crystal	space group	method	result
V2Pt3S5Se5	P3m1, no. 156	MS-B86bl	density of electronic states g(E) within roughly 0.4 eV on either side of the Fermi level 0.346 states/eV per atom; spin polarisation near the Fermi level 65.26 %; maximum site-projected spin moment 1.412 μ_B
Ti8FeCo3In4	P1, no. 1	TM	density of electronic states g(E) within roughly 0.4 eV on either side of the Fermi level 0.867 states/eV per atom